First-principles data

## spinel CuInSnS$_4$ (Imma, orthorhombic), substitutional Te on the S site (next to 1 Cu, 2 In and 1 Sn), 1 in every 16 substituted
PBEsol results
calculated occupied-unoccupied gap: 0.138 eV

## hexagonal WSi2 (P6222), Br substituting for Si, 1 in 18
HSE06 results
calculated occupied-unoccupied gap: 0.000 eV

## TaRuAu (I4mm, tetragonal), substitutional Ga on the Au site, 1 in every 9 substituted
HSE06 results
calculated occupied-unoccupied gap: 0.000 eV

## CuP2 (P21/c), neutral Cu-on-P antisite (5-fold site), 24-atom cell
PBEsol results
calculated occupied-unoccupied gap: 0.000 eV

## OsGa2 (Fddd), neutral Os vacancy, 36-atom cell
DD-RSH-CAM results
calculated occupied-unoccupied gap: 0.108 eV

## monoclinic Lu$_2$O$_3$, substitutional P on the O site (site 2 of 5), 1 in every 18 substituted
PBEsol+D3 results
calculated occupied-unoccupied gap: 0.533 eV

## In$_4$Ga$_2$As$_3$Sb$_3$ (P3m1, trigonal), neutral Sb vacancy defect (site 2 of 3), cell size N$_{atoms}$ = 36
mBEEF results
calculated occupied-unoccupied gap: 0.000 eV

## Mo$_2$SnS$_6$ (P3m1, trigonal)
revTPSS results
calculated occupied-unoccupied gap: 0.051 eV

## chalcopyrite MgSiP$_2$, substitutional Re on the Si site, 1 in every 8 substituted
GW (G0W0@r2SCAN) results
calculated occupied-unoccupied gap: 0.558 eV

## PbCdSn$_2$Te$_4$ (P$\bar{1}$, triclinic), substitutional Bi on the Sn site, 1 in every 8 substituted
PBEsol results
calculated occupied-unoccupied gap: 0.000 eV

## Pb$_3$TiO$_5$ (P2$_1$, monoclinic), substitutional Ag on the Pb site (site 2 of 3), 16.7% Ag doping
mBJ results
calculated occupied-unoccupied gap: 1.072 eV

## C40 CrSi2 (P6222), Bi substituting for Cr, 1 in 9
HSE06 results
calculated occupied-unoccupied gap: 0.000 eV

## Ba$_2$GaNbO$_6$ (P4/mmm, tetragonal), substitutional F on the O site (next to 1 Ga and 1 Nb), 1 in every 24 substituted
HSE06 results
calculated occupied-unoccupied gap: 0.000 eV

## Ti$_4$PdS$_8$ (I$\bar{4}$m2, tetragonal), neutral S vacancy defect (3-fold site), cell size N$_{atoms}$ = 26
vdW-DF3-opt1 results
calculated occupied-unoccupied gap: 0.000 eV

## Sb$_2$S$_3$ (P$\bar{1}$, triclinic), substitutional Pb on the Sb site (site 3 of 4), 1 in every 16 substituted
HSE06+D3(BJ) results
calculated occupied-unoccupied gap: 0.000 eV

## In5N2P3 (Cm), neutral P interstitial, 30-atom cell
r²SCAN results
calculated occupied-unoccupied gap: 0.000 eV
calculated largest spacing between adjacent energy levels near the Fermi level: 0.201 eV

## Ag3AsS4 (Pmn21), Cr substituting for Ag (site 2 of 2), 1 in 12
HSE06 results
calculated occupied-unoccupied gap: 0.000 eV

## LiBa$_4$Ta$_3$O$_{12}$ (Im$\bar{3}$m, cubic), neutral Li antisite on the Ta site, cell size N$_{atoms}$ = 40
HISS results
calculated occupied-unoccupied gap: 0.000 eV
net magnetic moment of the simulation cell (spin only): 4 μ_B
largest single-site spin moment (m$_{max}$): 0.843 μ_B

## MgCd$_3$Zn$_2$O$_6$ (R3, rhombohedral), substitutional Al on the Mg site, 1 in every 4 substituted
PBEsol+D3(BJ) results
calculated occupied-unoccupied gap: 0.000 eV

## ordered PbS$_{0.875}$Se$_{0.125}$ (Cmmm, orthorhombic), substitutional Cl on the S site (site 2 of 3), 1 in every 14 substituted
PBEsol results
calculated occupied-unoccupied gap: 0.000 eV

## AgIn3P2Te2 (P-4m2), S substituting for P, 1 in 8
PBEsol results
calculated occupied-unoccupied gap: 0.000 eV

## AgFeZr$_2$F$_{11}$ (C2/m, monoclinic), substitutional Hf on the Zr site, 1 in every 4 substituted
MN15 results
calculated occupied-unoccupied gap: 6.045 eV
net magnetic moment of the simulation cell (spin only): 8 μ_B
largest single-site spin moment (m$_{max}$): 3.761 μ_B

## 1T-TiS$_2$, substitutional vanadium on the Ti site, 1 in every 9 substituted
B1WC results
remark: doubtful: the moment doesn't fit the electron count, so bands are partly filled on this k-mesh
calculated occupied-unoccupied gap: 0.000 eV
net magnetic moment of the simulation cell (spin only): 1.25 μ_B
largest single-site spin moment (m$_{max}$): 1.274 μ_B

## pyrite-type PbO$_2$, substitutional Ga on the Pb site, 1 in every 8 substituted
N12 results
calculated occupied-unoccupied gap: 0.000 eV

## Cu$_5$Si$_{10}$Ge$_2$P$_{13}$ (Cm, monoclinic), well-separated dopants
PBEsol results
calculated occupied-unoccupied gap: 0.000 eV

## MgV$_2$P$_2$O$_{10}$ (C2/m, monoclinic), neutral native P interstitial, cell size N$_{atoms}$ = 30
HSE06 results
calculated occupied-unoccupied gap: 0.000 eV
net magnetic moment of the simulation cell (spin only): 7 μ_B
largest single-site spin moment (m$_{max}$): 1.965 μ_B

## ordered Cd$_{0.2}$Hg$_{0.8}$Te (Cm, monoclinic), substitutional In on the Hg site (site 2 of 2), 1 in every 12 substituted
r²SCAN results
calculated occupied-unoccupied gap: 0.000 eV

## SiSn (C2)
PBEsol results
calculated occupied-unoccupied gap: 0.000 eV

## ordered GeSb$_2$Se$_{1.5}$Te$_{2.5}$ (R3m, rhombohedral), substitutional Sn on the Sb site (site 1 of 4), 8.33% Sn doping
optB88-vdW results
calculated occupied-unoccupied gap: 0.000 eV

## Sn$_2$Ge$_9$Si (Cm, monoclinic)
HSE06 results
calculated occupied-unoccupied gap: 0.000 eV

## ordered Sn$_{0.1}$Si$_{0.9}$ (I$\bar{4}$, tetragonal), neutral Si vacancy defect (site 2 of 3), cell size N$_{atoms}$ = 30
TPSS results
calculated occupied-unoccupied gap: 0.000 eV

## ordered In$_{0.75}$Ga$_{0.25}$N (Cm, monoclinic)
PBEsol results
calculated occupied-unoccupied gap: 0.000 eV